Computed values

| formula | symmetry | method | result |
|---|---|---|---|
| Ca-Ag-Au compound CaAgAu₂ | Pmmn | DFT (r2SCAN) | mean Bader atomic volume of calcium 12.4 Å^3; mean Bader atomic volume of silver 19.4 Å^3; mean Bader atomic volume of gold 24.5 Å^3 |
| Cd1 Na1 S3 Sb1 | C2/c | DFT (r2SCAN) | electron effective mass 0.50 m0 |
| ordered Hf₀.₅Zr₀.₅PdAgIn | P-4m2 | DFT (r2SCAN) | DOS at EF 0.36 per eV per atom |
| Br1 Cl7 Zr3 | P3m1 | r2SCAN+rVV10 | n(Zr 4d) per atom summed over filled states 2.8; n(Br 4p) per atom summed over filled states 5.1; centre of gravity of the occupied Br 4p states with respect to the top of the valence band -4.40 eV; n(Cl 3p) per atom summed over filled states 5.4; centre of gravity of the occupied Cl 3p states with respect to the top of the valence band -4.33 eV |
| francium potassium nickel fluoride (Fr₂KNiF₆) | I4/mmm | r2SCAN+U | m*_DOS (electrons) 6.5 m0; electron effective density of states (Nc) at 300 K 4.1e+20 per cm³; ΔE to next CB (same spin) 4.97 eV; spin splitting between the conduction band edges 1.51 eV; mh 5.6 m0; hole DOS mass mdh 10 m0 |
| Ba3MgRh2O9 | P-3m1 | DFT (r2SCAN) | volume per atom 13.0 Å³ per atom |
| Mg5P8 | C2/m | DFT (r2SCAN) | volume per atom 18.3 Å³ per atom |
| Sc-In-Ga compound ScInGa₂ | P4/mmm | DFT (r2SCAN) | formation energy -0.44 eV per atom |